Crystal, Case, Method, Remark, Forward activation energy [eV], E_TS − E_FS [eV], E_FS − E_IS [eV]
an O vacancy near the interface of SiO2 on Si(001) (model 3), "0.1 Å into the amorphous SiO2 from interface 1, total charge 0, reaction: Si-Si + NH3 → Si-NH2 + H-Si", HSE06 hybrid DFT, one path at one site in one model; the bonds that change differ from those named; may include a change elsewhere in the stack; not checked against measurements, 1.68, 2.02, -0.34